Computed values

Calculations on trigonal CaMg₂S₃ (P3̄m1) with PBEsol yield a directionally averaged hole effective mass (harmonic mean) of 0.505 m0, a Voigt–Reuss–Hill shear modulus of 47.03 GPa, a Hill-averaged Young's modulus of 115.8 GPa, a c11 of 131.6 GPa and a c12 of 41.02 GPa. With PBEsol, we obtain for triclinic Cs₂Ti₂TeSe₃ (P1) (remark: doubtful: the gap is so narrow that the bands may be inverted) a directionally averaged hole effective mass (harmonic mean) of 2.852 m0.